Computed values

| compound | symmetry | system | functional | cleavage energy [J/m²] |
|---|---|---|---|---|
| Sn2GeSe6 | P-31m | nanosheet, 3 layers | PBE+D3(BJ) | 0.37 |
| β-InSe | P63/mmc | sheet, 1 layer | r2SCAN+D3(BJ) | 0.25 |